Simulation summary

When a neutral radium vacancy (V_Ra) in RaSr2F6 (No. 139) (36-atom cell, from the pure elements) is calculated with DFT-r2SCAN, the energy of formation is 13.99 eV.

When In8PCAs6 (No. 1) (close pair) is calculated with GFN1-xTB (tight binding), the pairwise interaction energy ΔE_int (positive = repulsive) is 0.218 eV.

When a (11-20)-oriented BaPdCuGa surface (No. 160) (8.7 Å film) is calculated with DFT-r2SCAN, the nearest-neighbor distance averaged over all atoms is 2.656 Å, the film thickness measured between the outermost atomic centers is 7.381 Å and the shortest interatomic distance is 2.465 Å.

We ran DFT-PBEsol on selenium incorporated on the tellurium sublattice (Se_Te) (site 2 of 2) in RhPd3Te6 (No. 146) (1 in 18) and found that its substitutional energy is 0.10 eV.

When a neutral vanadium vacancy (Vac_V) in MgIn2VO6 (No. 146) (40-atom cell) is calculated with DFT-PBEsol, the DOS near EF (about ±0.4 eV) is 0.345 states/eV per atom, the spin polarization ratio near the Fermi energy is -25.89 %, the cell spin magnetic moment is 0.997 μ_B and the largest local spin magnetic moment μ_spin is 0.171 μ_B.

When Te substituting for Br in Tl2PdCl3Br (Amm2) (1 in 4) is calculated with DFT-r2SCAN, the substitutional energy is 1.89 eV.

When the (010) surface of LaInO3 (P21/m) (6.1 Å film) is calculated with DFT-HSE06, the IP is 6.03 eV.

When neutral gallium on the zinc site (Ga_Zn) (site 1 of 3) in Ba2Zn4Ga3Ge (No. 21) (30-atom cell) is calculated with DFT-r2SCAN, the average outward relaxation of the first-neighbor shell around the defect is 0.019 Å and the maximum atomic displacement in the host lattice is 0.047 Å.

We ran optB88-vdW on Ta4NbGe3 (No. 140) and found that its calculated bandgap is 0.00 eV.

When Ti3TaS2Te5Se (No. 6) is calculated with r2SCAN+D3(BJ), the average Ti nearest-neighbor distance is 2.398 Å.

When the neutral manganese self-interstitial (Mn_i) in MnCr2S4 (No. 2) (28-atom cell) is calculated with v2-sregTM, the cell spin magnetic moment is 2.978 μ_B and the largest local spin magnetic moment μ_spin is 3.910 μ_B.

When zinc-blende CdS is calculated with DFT-PBEsol (remark: doubtful), the static dielectric constant κ is 10.0. Experiment gives CdS (wurtzite, P63mc) a static permittivity of 9.12 (one of two values listed).

When CrAl (No. 227) is calculated with DFT-PBEsol, the largest local spin magnetic moment μ_spin is 1.331 μ_B.

We ran DFT-r2SCAN on a (0001)-oriented Co3Sn4 surface (No. 166) (8.8 Å film) and found that its work function Φ is 4.19 eV.

When TiN3Cl3 (P-1) is calculated with r2SCAN+D3(BJ), the lattice constant a is 5.789 Å and the lattice parameter c is 7.506 Å.

When neutral tellurium on the mercury site (Te_Hg) (site 2 of 2) in MgHg3Te4 (No. 31) (32-atom cell, from the pure elements) is calculated with DFT-r2SCAN, the energy of formation is 1.68 eV.